diffusion of the interstitial C along the coincidence interface of tetragonal WSi2(110) with Ta-terminated WC-type TaN(0001), matched at 4:9 surface cells, rotated by 0.2°, TaN strained by 3.1% and 2.3% / r²SCAN (remark: this method missed its lab check; an idealized interface) / segregation energy from the same defect in bulk WSi2 (negative if bound) -4.47 eV